formula; space group; case; method; remark; formation energy [eV]
gamma-WO3; -; neutral missing O atom (site 6 of 6), 32-atom cell, W-rich; rev-vdW-DF2; doubtful: it includes the strain energy of another functional's geometry; 1.56
K2PtBr4; P4/mmm; neutral Pt vacancy, under +2.4% of biaxial strain in the (001) plane (on the ordered crystal's own axes), 28-atom cell, from the pure elements; AM05; doubtful: it includes the strain energy of another functional's geometry; 1.75
Pb3ZrTi2O9; Pm; neutral missing Pb atom (6-fold site), 30-atom cell, from the pure elements; r2SCAN; doubtful: it includes the strain energy of another functional's geometry; 4.22
ordered GaAs0.5Sb0.5; P3m1; neutral Sb-on-Ga antisite defect (next to 1 As and 3 Sb), 36-atom cell, from the pure elements; PBEsol; -; 1.80
scheelite ZrGeO4; -; neutral Ge-on-Zr antisite defect, 24-atom cell, from the pure elements; MACE-MPA-0 (machine-learned potential); -; 7.74
WMoS4; P-6m2; neutral Cu interstitial, 24-atom cell, from the pure elements; MS2; doubtful: it includes the strain energy of another functional's geometry; 1.84
ordered MgSe0.5Te0.5; Pmn21; neutral Se-on-Te antisite defect, 32-atom cell, from the pure elements; revTPSS; doubtful: it includes the strain energy of another functional's geometry; -0.87
Ga3Al2InN3P3; P31m; neutral missing N atom, 36-atom cell, from the pure elements; PET-OMAD-S (machine-learned potential); -; 2.30
CdSn2Te3; P-3m1; neutral Sn-on-Cd antisite defect, 24-atom cell, from the pure elements; PET-OMAD-S (machine-learned potential); -; 0.00
ordered In0.5Al0.5Sb; P3m1; neutral Al-on-In antisite defect, 36-atom cell, from the pure elements; PBEsol; -; -0.13
RuRhGa2; Fm-3m; neutral missing Ru atom, 32-atom cell, from the pure elements; MACE-MPA-0 (machine-learned potential); -; 0.46
ordered GeS0.5Se0.5; -; neutral S-on-Se antisite defect in a sheet, 36-atom cell, from the pure elements; PBEsol; -; -0.17
HfZr3O8; Amm2; neutral O vacancy (site 1 of 6), 24-atom cell, from the pure elements; PBE; doubtful: it includes the strain energy of another functional's geometry; 5.83
ordered LiTa0.5Nb0.5O3; R3; neutral missing Li atom (site 1 of 2), 40-atom cell, from the pure elements; r2SCAN; doubtful: it includes the strain energy of another functional's geometry; 5.97
ZnN2H4Se; P21; neutral Zn-on-Se antisite defect, 32-atom cell, from the pure elements; optB88-vdW; doubtful: it includes the strain energy of another functional's geometry; 4.46
Si2CGe; P63mc; neutral missing Si atom (3-fold site), 32-atom cell, from the pure elements; PET-OMat-S (machine-learned potential); -; -0.38
TiTaSi4; Amm2; neutral Ti-on-Ta antisite defect, 30-atom cell, from the pure elements; PBEsol; -; -1.02
ScIn2AlO6; R3; neutral missing In atom (site 1 of 2), 40-atom cell, from the pure elements; MACE-MPA-0 (machine-learned potential); -; 6.92
CdHgSSe; R3m; neutral F interstitial, 28-atom cell, from the pure elements; SevenNet-l3i5 (machine-learned potential); -; -2.05
PtPdSi; P31m; neutral missing Pd atom, 27-atom cell, from the pure elements; r2SCAN; doubtful: it includes the strain energy of another functional's geometry; 1.25
ordered Si0.5Ge0.5; P3m1; neutral missing Si atom (next to 3 Ge and 1 Si), 24-atom cell, Ge-rich; PET-OMat-S (machine-learned potential); -; 2.62
Al3P2As; P3m1; neutral Al-on-P antisite (site 2 of 2), under -1.2% of biaxial strain in the (0001) plane ({111} on the underlying cubic axes), 24-atom cell, from the pure elements; PBE; doubtful: it includes the strain energy of another functional's geometry; 3.98
Ti2CN; P-3m1; neutral missing C atom (site 2 of 2), 48-atom cell, from the pure elements; SevenNet-l3i5 (machine-learned potential); -; 0.91
ordered Sn0.5Ge0.5O; P4/nmm; neutral missing O atom (next to 4 Sn), 32-atom cell, from the pure elements; rev-vdW-DF2; -; 4.11